Computed values

[r2SCAN] La₂MgNi₄As₃ (space group P4̄m2): V/N = 17.2 Å³/atom
[r2SCAN] Li₂MnVSe₄ (space group P2/m): V/N = 18.8 Å³/atom